First-principles data

PBE gives In2GaBN4 in Cm (under an applied pressure of 6 GPa) a CBM effective mass of 0.11 m0.
PBE gives GaInO3 in Cm (-1.2% [010] uniaxial strain) a CBM effective mass of 0.18 m0.
rSCAN gives TaNb2VO10 in Pm a CBM effective mass of 1.99 m0.
SCAN predicts that lanthanum niobate in P-4m2 (remark: doubtful) has a CBM effective mass of 0.73 m0.
PW91 gives lithium hexafluorostannate in P-31m (uniaxial [11-20] strain of +1%, laterally clamped) a CBM effective mass of 0.83 m0.
PBEsol gives Cs2SnBr4Cl2 in I4/mmm a CBM effective mass of 0.40 m0.
PBEsol predicts that Ge3Si3N8 in R3 ((0001) biaxial strain, ε_∥ = -4.5%, ε_⊥ = 0) (remark: doubtful) has a CBM effective mass of 1.09 m0.
PBE predicts that InSc2AlN4 in P-4m2 (-2.25% uniaxial strain along [100]) has a CBM effective mass of 0.32 m0.
r2SCAN+rVV10 gives lanthanum scandate in P3m1 a CBM effective mass of 1.02 m0.
r2SCAN gives RbLiTa2O6 in R32 (on the lattice of KLiTa2O6) a CBM effective mass of 0.49 m0.
PBE gives Cd2Zn6SeS5Te2 in Cmm2 (+1% biaxial strain in the (001) plane) a CBM effective mass of 0.11 m0.
LDA gives Cd2Cl3Br in P3m1 a CBM effective mass of 0.32 m0.
PBE gives Zn4S2SeTe in Pmm2 a CBM effective mass of 0.13 m0.
PBEsol gives Al2YLaO6 in R32 ((10-10) biaxial strain, ε_∥ = -3%, ε_⊥ = 0) (remark: doubtful: the cells may differ in a second way, such as a distortion that only some of them made, so their differences needn't come from the stated change) a CBM effective mass of 0.88 m0.
PBEsol+D3(BJ) gives Al3Ga5Se8 in P3m1 ((0001) in-plane biaxial strain of -1%) a CBM effective mass of 0.53 m0.
PBEsol predicts that TiNa4SiF12 in R-3m (remark: doubtful) has a CBM effective mass of 7.47 m0.
PBE+U gives TiHfSr2O6 in P4/mmm (uniaxial [100] strain of +1%, laterally clamped) a CBM effective mass of 0.66 m0.
PBE predicts that AlIn3O6 in Cm has a CBM effective mass of 0.17 m0.
PBEsol gives SnGeN2 in Ima2 a CBM effective mass of 0.26 m0.
PBE predicts that CaCuF3 in P2/m has a CBM effective mass of 1.00 m0.
r2SCAN gives TeMoO6 in Cmmm a CBM effective mass of 0.40 m0.
r2SCAN predicts that Ag3SnP7 in P21/m (remark: doubtful) has a CBM effective mass of 0.36 m0.
LDA predicts that Y2InGaO6 in P-6m2 (at 6 GPa) has a CBM effective mass of 0.39 m0.
PBE gives NbPb2ScO6 in Pmm2 ((010) in-plane biaxial strain of -4.5%) (remark: doubtful) a CBM effective mass of 0.93 m0.
PBE predicts that Al5P4As in I-4 (remark: doubtful) has a CBM effective mass of 0.33 m0.
LDA (VWN) predicts that YAlN2 in P4/mmm has a CBM effective mass of 0.08 m0.
r2SCAN gives hafnium silicate in P2 (-0.75% [010] uniaxial strain) a CBM effective mass of 0.60 m0.
GLLB-SC gives Ge2SiN4 in R3m a CBM effective mass of 0.38 m0.
r2SCAN gives layered lithium niobite (under an applied pressure of 3 GPa) a CBM effective mass of 1.63 m0.
BLYP gives SnAl2SrO6 in R3 a CBM effective mass of 0.37 m0.
PBEsol+U predicts that calcium metavanadate in C2/m (remark: doubtful) has a CBM effective mass of 4.35 m0.
revPBE predicts that Sn2Ge2SeTe3 in Cm (-3% uniaxial strain along [001]) has a CBM effective mass of 0.19 m0.